DFT results

LAK run on hexagonal C2SiTi in P63mc, ε_[0001] = +3%, uniaxial finished: strain energy Es = 10.96 meV per atom, uniaxial stress (+ tensile, − compressive) = 9.639 GPa
PBE run on trigonal MgO2Zn in P3m1, -3% (0001) biaxial strain finished: strain energy Es = 14.05 meV per atom, mean in-plane normal stress in the tension-positive convention = -6.325 GPa
PBEsol run on tetragonal C2Sr, ε_[110] = -3%, uniaxial finished: strain energy Es = 5.483 meV per atom, uniaxial stress (+ tensile, − compressive) = -3.302 GPa
PET-MAD-S 1.6 (machine-learned potential) run on W2Mo5N7 in P-6m2, +2% biaxial strain in the (0001) plane finished: strain energy Es = 12.39 meV per atom, mean in-plane normal stress in the tension-positive convention = 9.585 GPa
PBE run on orthorhombic O6PbSrZr2 in Pmm2, -0.8% (010) biaxial strain finished: strain energy Es = 1.512 meV per atom, mean in-plane normal stress in the tension-positive convention = -1.954 GPa
MACE-MPA-0 (machine-learned potential) run on Ti4AlSi3 in Pm, -1.6% biaxial strain in the (010) plane finished: strain energy Es = 6.069 meV per atom, mean in-plane normal stress in the tension-positive convention = -4.117 GPa
PBE run on monoclinic HfO4W in Pc, -0.75% (100) biaxial strain finished: strain energy Es = 1.693 meV per atom, mean in-plane normal stress in the tension-positive convention = -2.565 GPa
SevenNet-0 (machine-learned potential) run on tetragonal Hf2Ni2Sn in P4/mbm, ε_[001] = +1%, uniaxial finished: strain energy Es = 0.243 meV per atom, uniaxial stress (+ tensile, − compressive) = 0.436 GPa